Calculated properties

8-formula-unit SrZrO3 perovskite supercell with 1 La substituted for Sr and 1 N for O, most stable of the arrangements considered, mechanically free, symmetry Pm, pseudocubic a, b, c from shortest to longest by r²SCAN+rVV10 (remark: not checked against measurements; the cell is polar, so this may be a frozen ferroelectric's response; includes local shifts around the defects) => ionic polarisation (point-charge model, formal valences) 1.5 μC cm⁻²
m-ZrO2, Ca incorporated on the Zr sublattice complexed with F incorporated on the O sublattice, charge -1, on the O site with 3 Zr at 2.05 to 2.16 Å, atom: O with 2 Zr at 1.96 to 2.07 Å and 1 Ca at 2.20 Å, 2.2 Å from the defect by r2SCAN meta-GGA => ground-state q_Bader(O) -1.29 e, O Bader charge variation ΔQ with respect to the perfect lattice 0.01 e
surface-hydroxylated m-HfO2(-111) (2.3 OH_t and 2.3 OH_br per nm²), O atom (bonded to C, and to Hf of the surface) of intact adsorbed COS, at a coverage of 0.76/nm² by r²SCAN+rVV10 (remark: at best metastable, as a reacted form is lower) => length of the O–C bond 1.25 Å, bond length between adsorbate O and surface Hf 2.27 Å, z − z(top heavy atom of the adsorbate-free surface) 0.4 Å
SiO2 glass with six Si atoms per OH group (represented by Si36O75H6), reaction Si-OH + HBr → Si-Br + H2O of one molecule with one Si-OH bond, at one 1.61 Å bond picked as typical, with the attacked Si bonded to 4 O, and the leaving O to 1 H and 1 Si at an angle of 120° to the bond, in the product by r²SCAN+rVV10 (remark: the glass is a bond-switching model) => Bader charge on Si at the site of attack 3.15 e, q_Bader(Br of the molecule) -0.68 e